{"formula": "NaLiTi2O4", "sg": "P1", "xc": "r2SCAN+U", "calculated min. direct gap [eV]": 1.00}